First-principles data

NiAs-type CuSn (space group P63/mmc) | DFT (r2SCAN) | a-axis lattice constant 4.137 Å | lattice constant c 5.016 Å [experiment: a = 4.19, c = 5.086 Å (NiAs type)]
wurtzite AlN (space group P63mc), Ga on Al's site next to interstitial H, charge +1, atom: Al with 4 N at 1.83 to 2.09 Å and 3 Al at 2.58 to 2.59 Å, 2.0 Å from the defect | PBEsol ΔSCF on r²SCAN geometries (remark: such values missed their lab check, which had only other elements) | Al 2p core-level shift (CLS) referenced to the ideal bulk crystal 0.87 eV
Pt in place of one Ru atom in the top plane of the Ru(10-10) surface | r²SCAN+rVV10 on rescaled rev-vdW-DF2 geometries (remark: the same calculation in rev-vdW-DF2 missed its lab check on pure metals) | substitution energy of Pt for Ru relative to bulk Pt and bulk Ru -0.81 eV | energy change on moving the impurity to this site from an equivalent site 4.6 Å below the surface -0.73 eV
SiH2Cl2 adsorbed on bare RuAl(110), coverage 1.00 per nm², reacted: split into SiCl (on Ru), 2 × H (on Ru) and Cl (on Al and Ru), 2 Si-H and 1 Si-Cl bonds opened | vdW-DF2 (remark: the same calculation in r2SCAN+rVV10 missed its lab check; other products may be lower) | energy of reactive adsorption from the gas phase, negative for exothermic adsorption -2.37 eV